DFT results

r2SCAN meta-GGA run on β-Al2TiO5 in Cmcm, Se substituting for Al, 1 in 12 finished: M_tot per cell = 1 Bohr magnetons, largest atomic spin magnetic moment = 0.350 Bohr magnetons
PET-OMat-S (machine-learned potential) run on Co4V2Si3Ge in Amm2 finished: formation energy per atom = -0.26 eV atom⁻¹
DFT (PBEsol) run on Sc2Zn in I4/mmm, (100) surface, 6.5 Å film finished: work function φ = 3.27 eV
TASK run on F6LiOs in R-3, no. 148, Cl_F center, dopant: Cl, 4.17% finished: M_tot per cell = 12 Bohr magnetons, largest atomic spin magnetic moment = 2.453 Bohr magnetons
r2SCAN meta-GGA run on B3N6NaPbSr3 in R-3m, no. 166 finished: directionally averaged hole effective mass (harmonic mean) = 0.756 m₀, Voigt–Reuss–Hill shear modulus = 42.79 GPa, Young's modulus (Voigt–Reuss–Hill average) = 108.9 GPa, Poisson's ratio (Hill) = 0.272, polycrystalline longitudinal sound velocity = 5.388 km s⁻¹, transverse wave speed c_T in a polycrystalline solid = 3.013 km s⁻¹
HSE06 hybrid DFT run on Cl2CrO2Tl in Pmm2, no. 25, 2D form, 1L nanosheet (remark: doubtful) finished: ionisation energy = 8.05 eV
r2SCAN+D3(BJ) run on Bi2SbSe3 in P-3m1, no. 164, As_Bi center (site 2 of 2), substitution level 1/12 finished: substitution energy = 0.92 eV
MACE-MPA-0 (machine-learned potential) run on PdPt4Zn5 in P4/mmm, no. 123 finished: atomic volume = 14.6 Å3/atom
HSE06 hybrid DFT run on CaIn5Zn in P4/mmm, no. 123, Hf_Ca center, substitution level 1/4 finished: density of states within about 0.4 eV of the Fermi energy = 0.342 states/eV per atom
sX-LDA run on CaSnZn in F-43m, no. 216 finished: theoretical band gap = 0.00 eV
PET-OMat-S (machine-learned potential) run on C4NbTa7 in Pm, no. 6 finished: atomic volume = 14.0 Å3/atom
optPBE-vdW run on Pd2Te3, (10-10) film, about 11 Å thick, with S for the outermost Te finished: density of states within about 0.2 eV of the Fermi energy = 0.455 states/eV per atom
DFT (PBEsol) run on NiSbSn in Pmn21, no. 31, (110) facet, d_slab = 8.7 Å finished: surface energy = 0.80 J/m2
DFT (PBEsol) run on CsF6HgLi in P312, no. 149 finished: density of states within about 0.2 eV of the Fermi energy = 1.102 states/eV per atom
HSE06 hybrid DFT run on Ge3Sb2Se2Te4 in Cm, no. 8 finished: theoretical energy gap between occupied and unoccupied states = 0.192 eV
r2SCAN meta-GGA run on NbRhCu4 in F-43m, Fe substituting for Rh, 1 in 4 finished: density of states within about 0.4 eV of the Fermi energy = 0.481 states/eV per atom, spin polarization P close to the Fermi level = -14.39 %, M_tot per cell = 0.957 Bohr magnetons, largest atomic spin magnetic moment = 2.758 Bohr magnetons